r2SCAN+rVV10 predicts that Fe2NbS3 (P2_1/m) has an elastic constant (C44) of 48.8 GPa, an elastic constant (C55) of 27.2 GPa, an elastic constant (C66) of 23.0 GPa, an elastic constant (C15) of 11.7 GPa, an elastic constant (C25) of 8.7 GPa and an elastic constant (C35) of 33.0 GPa.
r²SCAN gives K3LiZn2F8 (P-3m1) a mean electron effective mass of 0.68 m_e.
r2SCAN+rVV10 gives Cs2Tl2Sb (C2/c) a formation energy of -0.4 eV/atom.
r²SCAN predicts that NiAuGe2 (P-3m1) has a mean Bader basin volume (Ni) of 11.8 Å³, a mean Bader basin volume (Au) of 21.4 Å³ and a mean Bader basin volume (Ge) of 15.8 Å³.
r²SCAN predicts that Cs2Mg(SO4)2·6H2O (P2_1/c) has an electrons per atom (filled shells, O 2p) of 5.0 and a band centre from the valence band top (filled shells, O 2p) of -2.98 eV.
r²SCAN predicts that Sr2Ag2RuO6 (C2/m) has a field gradient Vzz (Ru) of 13.8 ×10²¹ V/m², a field gradient's asymmetry (Ru) of 0.69, a quadrupole coupling size (Ru) of 153 MHz and a highest NQR line (Ru) of 42.6 MHz.
r²SCAN predicts that FePd4Zn (P4/mmm) has a shear modulus of 52.6 GPa, a Young's modulus of 143 GPa, a Poisson ratio of 0.36, a density of 10.6 g/cm³, a hydrostatic bulk modulus of 170 GPa and a universal anisotropy index of 1.9.
r2SCAN+rVV10 predicts that KLiUTe3 (Cmcm) has an electron density of states mass of 6.1 m_e, an effective density of conduction states at 300 K of 3.8e+20 per cm³, a distance to the next conduction band of its spin of 0.00 eV, a hole mass of 1.6 m_e, a hole density of states mass of 1.5 m_e and an effective density of valence states at 300 K of 4.5e+19 per cm³.
r²SCAN gives MgGaSn (I4mm) a nearest neighbours (Mg–Ga) of 2.94 Å and a nearest neighbours (Ga–Sn) of 3.09 Å.
r²SCAN predicts that Ba2Ag2Au3 (Cmcm) has a states at the Fermi level of 0.26 per eV per atom.
r2SCAN+U+rVV10 predicts that Li2MoCl6 (R-3) has a nearest neighbours (Mo–Cl) of 2.40 Å and a nearest neighbours (Li–Cl) of 2.53 Å.
r²SCAN predicts that CaNbO3 (Pnma) has a quadrupole coupling size (Nb) of 20.9 MHz and a highest NQR line (Nb) of 3.47 MHz.
r²SCAN predicts that BaCu4Zn9 (I4/mcm) has a mean Bader basin volume (Ba) of 24.8 Å³, a mean Bader basin volume (Cu) of 14.8 Å³ and a mean Bader basin volume (Zn) of 14.7 Å³.
r2SCAN+rVV10 gives K2Se5S4 (P1) a hole mass (at 16° from b) of 2.4 m_e, a hole mass (at 4° from [11−1]) of 4.7 m_e and a hole mass (at 25° from the normal to the bc plane) of 38 m_e.
r²SCAN gives Li2TlNbS4 (I-42m) a nearest neighbours (Nb–S) of 2.28 Å, a nearest neighbours (Li–S) of 2.55 Å and a nearest neighbours (Tl–S) of 3.18 Å.
r²SCAN predicts that MgGa2Bi (P4/mmm) has a field gradient Vzz (Mg) of 1.07 ×10²¹ V/m², a field gradient's asymmetry (Mg) of 0.00, a quadrupole coupling size (Mg) of 5.15 MHz, a highest NQR line (Mg) of 1.54 MHz, a field gradient Vzz (Ga) of -2.54 ×10²¹ V/m² and a field gradient's asymmetry (Ga) of 0.45.